DFT results

When the reaction C2H5* → C2H4* + H* on Ir(211) is calculated with non-spin-polarized r²SCAN+rVV10//rev-vdW-DF2 (remark: the same calculation in rev-vdW-DF2 missed its lab check; these minima needn't be the lowest), the forward Eb with the local minimum just ahead of the TS on the path as initial state is 0.208 eV and the activation energy for the back reaction from the local minimum just after the saddle point is 0.963 eV.

We ran PBEsol (partly with r²SCAN force constants) + T-matrix and Boltzmann transport on Pd at a substitutional site in cubic carbon in Fd-3m, no. 227 (+2 charge state, 1 × 10²⁰ defects per cm³, excluding phonon scattering by free carriers) (remark: the same calculation in r2SCAN missed its lab check on dopants that give free carriers; from a small supercell, whose images affect the defect strongly) and found that its average phonon-defect scattering rate at 4 THz due to force-constant changes only is 0.26 ns⁻¹, its average phonon-defect scattering rate at 6 THz due to force-constant changes only is 1.5 ns⁻¹, its average phonon-defect scattering rate at 8 THz due to force-constant changes only is 6.0 ns⁻¹, its average phonon-defect scattering rate at 12 THz due to force-constant changes only is 190 ns⁻¹, its average phonon-defect scattering rate at 16 THz due to force-constant changes only is 130 ns⁻¹ and its average phonon-defect scattering rate at 24 THz due to force-constant changes only is 96 ns⁻¹.

We ran r²SCAN+rVV10 on MgCp2 adsorbed on Ge(100)-(2×1), with one H on each dimer atom (molecular adsorption, coverage 0.78 nm⁻²) and found that its q_ads (Bader, net) is -0.01 e and its E_vac(after adsorption) − E_vac(before adsorption) is -0.15 eV.

We ran r²SCAN + SOC + Boltzmann transport with a constant mean free path on orthorhombic TiIrGe in Pnma, no. 62 (r²SCAN geometry, b < a < c setting) (remark: the same calculation in r2SCAN missed its lab check) and found that its 1/(e·abs(mean RH)) at 295 K is 5.04 ×10²² cm⁻³ and its ratio of Hall mobility to mean free path (in nm) at 295 K is 0.676 cm²/(V s).

We ran harmonic transition-state theory on r²SCAN+rVV10//rev-vdW-DF2 on CN* dissociation to C* and N* on the Rh(111) surface in the presence of preadsorbed nitrogen (6.0 atoms/nm²) (in-plane cell area 1.01 nm²) (remark: the same calculation in rev-vdW-DF2 missed its lab check on clean surfaces' barriers; the layer rearranges into a lower form than its reference; the layer has a lower arrangement that the search missed; the slab's lower magnetic state isn't used) and found that its common logarithm of the rate constant of the back reaction in s⁻¹ per site, at 300 °C and unit coverages is -2.1.

We ran RPBE//r²SCAN+rVV10 on the ligand transfer F* + Hhfac → hfac* + HF, which hands hfac to a top La atom (originally bonded to 9 F) on LaF3 surface with (0001) orientation (surface area of 1.33 nm² per cell) (remark: r2SCAN+rVV10 missed its lab check on barriers; includes a rearrangement after desorption; the barrier may be largely the molecule's release from another site; the saddle may be that of another motion) and found that its overall activation energy with desorption included, taken as the largest climb from any state to a later one is 1.10 eV.

We ran r²SCAN+rVV10 on the reaction O-H* + Si2Cl6 → O-Si(SiCl3)Cl2* + HCl on SiOCH model surface of methylated a-SiO2 (2.8 Si-CH3/nm², 1.4 OH/nm²) (A = 1.45 nm² per cell) (remark: not checked against measurements; one patch of a glass that a learned potential made; the slab may have a lower form) and found that its energy of the adsorbed products relative to the separated reactants is -0.75 eV, its ΔE_rxn (separated reactants → separated products) is -0.60 eV and its ΔE_des (gaseous product) is 0.15 eV.

When the etch step (*Si)2Si(OH)2 + H2O2(g) → (*Si)Si(OH)3 + *Si(OH) (H2O2 breaking the Si-Si back bond; once the site has reacted with 1 H2O) on Si(111), with one H on each top Si atom (1.15 nm² cell) is calculated with r²SCAN+rVV10 (remark: not checked against measurements), the reaction energy relative to the separated reactants is -4.67 eV.

When tetragonal CsRu2As2 in I4/mmm, no. 139 (crystal structure from r2SCAN) is calculated with HSE06 + Boltzmann transport with a constant mean free path (remark: the same calculation in r2SCAN missed its lab check; so anisotropic that a polycrystal's value can lie far from the mean), the ordinary Hall coefficient R0 at 295 K in a weak field parallel to a (negative for electron-like carriers) is 5.19 ×10⁻¹⁰ m³/C, the RH (ordinary, B → 0, B ∥ c, T = 295 K, negative if electron-like) is 6.83 ×10⁻¹⁰ m³/C and the direction-averaged ordinary low-field Hall coefficient RH at 295 K (negative for electrons) is 5.74 ×10⁻¹⁰ m³/C.

When substitutional N at the O site in a-InGaZnO with In:Ga:Zn = 3:1:1 (O site with Zn–O = 2.07 Å and In–O = 2.12, 2.16, 2.22 Å before defect formation) is calculated with DFT-r2SCAN (remark: a learned potential made the glass; not checked against measurements, and a related check on crystals missed; one site in one model), the reaction energy Er for occupying the vacant O site from ½N2 (charge state going from 0 to -1, electron chemical potential at the CBM, negative if downhill) is 0.27 eV and the reaction energy Er for occupying the vacant O site from ½N2 (charge state going from +2 to -1, electron chemical potential at the CBM, negative if downhill) is 0.56 eV.

When gaseous RuOCl⁻ (quintet, anion of: chlorooxoruthenium) is calculated with ωB97X-D3(BJ), the zero-point energy is 0.083 eV.

When the gas-phase reaction Al(EtCp)Cl2 → Al(CH3)Cl2 + cyclo[C(CH2)CHCHCHCH] is calculated with ωB97M-V//PBE0-D3(BJ) (remark: this method missed its lab check on main-group barriers; a bond opens before this saddle, over an unknown barrier), the enthalpy of activation at 298 K for a single step is 221.3 kJ mol⁻¹.